DFT results

O vacancy in the interfacial region of orthorhombic Hf0.5Zr0.5O2(100) on amorphous SiO2, interface 2, 4.5 Å deep in orthorhombic Hf0.5Zr0.5O2, 1 bonds to Hf and 2 to Zr / HISS (remark: one site in one model; a metastable level in HSE06; the same calculation in HSE06 missed its lab check) / Et − EV (0/-1, o-Hf0.5Zr0.5O2): 5.85 eV / Et − EV (-1/-2, o-Hf0.5Zr0.5O2): 5.93 eV